Calculated properties

Crystal; Case; Theory; Mean length of the stretching bonds [Å]
hydroxylated (101) face of α-cristobalite SiO₂ with 4.9 OH nm⁻² present as single silanols; "band of the Si-O stretch of O bonded to Hf and Si (mixed with the Hf-O stretch of O bonded to Hf and Si; one mode per cell) at the reacting site before the step Hf-O-H* + Ti(OMe)4 → Hf-O-Ti(OMe)3* + MeOH (earlier: HfCl4 binds at O-H and loses Cl as HCl, then H2O replaces the grafted group's Cl with OH, releasing HCl (three times)), 1.6 nm² surface cell"; GGA-PBEsol; 1.619